Computed values

With HSE, we obtain for CaI$_{2}$·2H$_{2}$O (C2/m) a calculated band gap of 5.2 eV.
Calculations on Rb3NaNi2Cl9 (P-3m1) with HSE yield a calculated band gap of 0.0 eV.